Calculated properties

hydroxyl-terminated α-Al2O3(0001) at a bridging OH coverage of 15.3 nm⁻², F atom (bonded to W) of intact adsorbed WF6, θ = 0.73 nm⁻² / r2SCAN on r2SCAN+rVV10 geometries (remark: a bond of the surface opens) / Bader effective charge of fluorine in the ground state -0.57 e
monoclinic HfO2(-111) hydroxylated to 2.3 bridged and 2.3 terminal OH groups/nm², F atom (bonded to Hf of the surface) of intact adsorbed ClF3, θ = 0.76 nm⁻² / r2SCAN on r2SCAN+rVV10 geometries (remark: partly dissociated, with a bond stretched by over 18%; at best metastable, as a reacted form is lower) / Bader effective charge of fluorine in the ground state -0.62 e
trimethylsilylated α-cristobalite SiO2(101) (2.4 OSiMe3/nm², 2.4 OH/nm²), F atom (in C5H2F6O2; bonded to C; one of 6 alike) of reacted hexafluoroacetylacetone (enol) (turned into C6H5F6O2 (with CH3 from the slab, on Si)), θ = 0.61 nm⁻² / r2SCAN on r2SCAN+rVV10 geometries (remark: one of several forms of this termination; other products may be lower) / Bader effective charge of fluorine in the ground state -0.66 e / Bader atomic charge q(F) in the core-hole final state, hole charge counted 0.08 e / change in adsorbate Bader electron population from the ground state to the core-hole state (overestimates electron transfer) 0.10 / peak-to-peak variation of the initial-state fluorine 1s shift among like atoms 0.30 eV